Computed values

r²SCAN predicts that rhombohedral Hf2InN (R-3m, no. 166) has an average volume of hafnium atoms by Bader partitioning of 14.6 Å^3, an average volume of indium atoms by Bader partitioning of 25.8 Å^3 and an average volume of nitrogen atoms by Bader partitioning of 12.0 Å^3. r2SCAN+rVV10 gives tetragonal CsScCl2F2 (P4/mmm, no. 123) a number of 5p electrons per cesium atom in filled states of 6.0, a Cs 5p-band center vs. VBM (occupied states) of -5.69 eV, a number of 3d electrons per scandium atom in filled states of 1.1, a Sc 3d-band center vs. VBM (occupied states) of -3.01 eV, a number of 3p electrons per chlorine atom in filled states of 5.6 and a Cl 3p-band center vs. VBM (occupied states) of -0.65 eV. r2SCAN+rVV10 predicts that monoclinic KBiHgS3 (P21/m, no. 11) has an E above hull of 67 meV/atom, an energy of cohesion of 2.89 eV per atom, a calculated density of 5.35 g/cm3 and a heat of formation with spin-orbit effects included of -0.600 eV per atom. r²SCAN gives rhombohedral Y8PtSe4S3 (R-3m, no. 166) a principal EFG component V_zz at the S site of -1.76 ×10²¹ V/m², an EFG asymmetry parameter η at the S site of 0.56, a magnitude of the S quadrupole coupling constant of 2.95 MHz and a highest nuclear quadrupole resonance frequency of sulfur of 1.55 MHz. r²SCAN predicts that monoclinic Mg2TaNb3N6 (C2/m, no. 12) has a resistivity × MFP, worst axis of 94.7 ×10⁻¹⁶ Ω m². r²SCAN gives beta-Lu2Si2O7 an electron effective mass of 0.49 mₑ. r2SCAN+rVV10 predicts that orthorhombic Ca2Sn2Se5 (Cmc21, no. 36) has an energy spacing of the two uppermost valence bands of 0.20 eV. r²SCAN gives Sc2Rh5Sb (Pbam) a DOS at E_F with SOC of 0.53 per eV per atom. r2SCAN+U predicts that GdCo3O6 (C2/m) has a formation energy of -1.9 eV per atom. r²SCAN gives monoclinic Sc2Hf4C3S3 (C2/c, no. 15) a plasma energy ħω_p of 3.85 eV, a v_F,rms of 4.87 ×10⁵ m/s, a ρλ of 17.1 ×10⁻¹⁶ Ω m², a plasma frequency along the direction where it is lowest of 1.19 eV, a highest plasma frequency ω_p in any direction of 4.66 eV and a ρ × λ (best axis) of 11.8 ×10⁻¹⁶ Ω m². r²SCAN gives orthorhombic Sc5CoGa2 (Pbam, no. 55) a logarithmic derivative of the magnetic moment with respect to volume of 1.67 and an inverse volume compressibility of 76.6 GPa. r²SCAN gives hexagonal Zr5AlSn3 (P63/mcm, no. 193) a N_4d(E_F) of Zr in states/(eV·Zr atom) of 0.93, a N_3p(E_F) of Al in states/(eV·Al atom) of 0.34, a N_5s(E_F) of Sn in states/(eV·Sn atom) of 0.008 and a N_5p(E_F) of Sn in states/(eV·Sn atom) of 0.15. r²SCAN predicts that rhombohedral Nb3V3Ir2 (R32, no. 155) (remark: metallic, and in good metals electrons carry most of the heat) has a κ_e (Wiedemann–Franz, 300 K) of 31 W/(m K), a Pugh's ratio B/G of 2.08, a longitudinal speed of sound of 5.97 km/s, a sound velocity v_T (shear mode) of 3.23 km/s, a mean sound velocity v_m of 3.61 km/s, a Debye temp. of 432 K and an amorphous limit of the lattice thermal conductivity of 1.1 W/(m K). r²SCAN gives orthorhombic Ba2Ag5In5 (Amm2, no. 38) a formation energy of -0.3 eV per atom. r²SCAN predicts that tetragonal TaPdAl (I4mm, no. 107) has a nearest-neighbour bond length d(Pd–Al) of 2.59 Å and a nearest-neighbour bond length d(Ta–Al) of 2.80 Å. r²SCAN gives cubic HoTl (Pm-3m, no. 221) a plasma energy ħω_p of 4.69 eV, a v_F,rms of 5.61 ×10⁵ m/s and a ρλ of 16.9 ×10⁻¹⁶ Ω m².